First-principles data

Q: What does r²SCAN+rVV10 give for a free-standing (110) film of 8 cation layers cut from cubic (Fm-3m) HfO2 (with 2 H2O taken up on each face per 36 Å² cell) (remark: not checked against measurements; the film left that phase as it relaxed, and what it became depends on the search; sensitive to the arrangement of H; the k-mesh can miss a band edge)?
A: The ionisation potential averaged over the two faces is 5.81 eV, the mean electron affinity of the two faces is 0.91 eV and the calculated bandgap energy (counting any surface states) is 4.91 eV.

Q: What does one-shot HSE06 on r²SCAN+rVV10 orbitals and geometries give for a free-standing (101) film of 8 cation layers cut from polar orthorhombic (Pca21) Hf0.5Zr0.5O2 (polar axis c, Hf and Zr in alternate planes, at +1.5% biaxial strain, bare) (remark: not checked against measurements; it may have no barrier to the lower form; only metastable; the k-mesh can miss a band edge)?
A: The ionization energy at the positive polar face is 5.80 eV, the ionization potential of the negatively polarized surface is 7.44 eV, the Eea (positively polarised face) is 1.43 eV, the χ (P⁻ surface) is 3.07 eV and the calculated bandgap energy (counting any surface states) is 4.37 eV.

Q: What does r²SCAN+rVV10 give for a free-standing (101) film of 6 cation layers cut from tetragonal (P42/nmc) ZrO2 (indexed on a 3.6 × 3.6 × 5.2 Å cell, bare, doped with 1 Al for Zr and 1 interstitial H per 45 Å² cell, dopants in the outermost cation layer) (remark: not checked against measurements; the k-mesh can miss a band edge)?
A: The IE (dopant-side face) is 6.70 eV, the E_vac − E_VBM at the far surface is 7.15 eV, the electron affinity of the surface near the dopants is 2.44 eV, the electron affinity Eea of the film face away from the dopants is 2.89 eV and the calculated bandgap energy (counting any surface states) is 4.26 eV.

Task: estimate the r²SCAN+rVV10 result for a free-standing (101) film of 8 cation layers cut from polar orthorhombic (Pca21) ZrO2 (polar axis c, at -3% biaxial strain, bare, faces named by its polarization as cut) (remark: not checked against measurements; the film left that phase as it relaxed, and what it became depends on the search; the k-mesh can miss a band edge).
Answer: ionization energy at the positive polar face 6.09 eV, ionization potential of the negatively polarized surface 6.09 eV, Eea (positively polarised face) 2.71 eV, χ (P⁻ surface) 2.71 eV and calculated bandgap energy (counting any surface states) 3.39 eV

Q: What does r²SCAN+rVV10 give for an M-phase (P21/c) HfO2 (001) film with 6 layers of metal ions and vacuum on both sides (2×1 cell, bare, doped with 1 La for Hf and 1 interstitial H per 53 Å² cell, dopants in the middle layers) (remark: not checked against measurements; the k-mesh can miss a band edge)?
A: The E_vac − E_VBM at the surface with the higher E_vac is 7.42 eV, the ionisation energy I measured to the lower of the slab's two vacuum levels is 7.19 eV, the electron affinity of the surface with the higher vacuum level is 3.36 eV, the electron affinity Eea of the termination with the lower vacuum energy is 3.14 eV and the calculated bandgap energy (counting any surface states) is 4.06 eV.

Q: What does r²SCAN+rVV10 give for a free-standing (110) film of 4 cation layers cut from rutile (P42/mnm) TiO2 (2×1 cell, with 2 NH3 taken up on each face per 38 Å² cell) (remark: the same calculation in HSE06 missed its lab check; sensitive to the arrangement of H; the k-mesh can miss a band edge)?
A: The E_vac − E_VBM(bulk) averaged over both surfaces is 4.51 eV.

Task: estimate the one-shot HSE06 on r²SCAN+rVV10 orbitals and geometries result for a (001)-cut slab of θ-Al2O3 (C2/m) with 3 cationic layers and vacuum on both sides (orientation given in the axes of a 11.8 × 2.9 × 5.6 Å cell, both faces clean) (remark: not checked against measurements; the k-mesh can miss a band edge).
Answer: E_vac − E_VBM at the surface with the higher E_vac 7.76 eV, ionisation energy I measured to the lower of the slab's two vacuum levels 7.12 eV, electron affinity of the surface with the higher vacuum level 3.82 eV, electron affinity Eea of the termination with the lower vacuum energy 3.18 eV and calculated bandgap energy (counting any surface states) 3.94 eV

Q: What does r²SCAN+rVV10 give for free-standing wz-GaN(0001) (bulk space group P6_3mc, thickness of 10 cation layers) ((2×2) surface cell of 35 Å², F⁻ added to the positive face and H⁺ to the negative face, 3 of each) (remark: the same calculation in HSE06 missed its lab check; sensitive to the arrangement of H; the k-mesh can miss a band edge)?
A: The ionisation potential from the bulk valence band maximum at the positively polarised face is 7.82 eV and the ionization energy (IE) from the bulk VBM at the face with negative polarization charge is 4.09 eV.

Q: What does one-shot HSE06 on r²SCAN+rVV10 orbitals and geometries give for free-standing wz-ZnO(11-20) (bulk space group P6_3mc, thickness of 10 cation layers) (under -2% biaxial strain, clean surfaces) (remark: this method missed its lab check; the k-mesh can miss a band edge)?
A: The E_vac − E_VBM(bulk) averaged over both surfaces is 7.24 eV.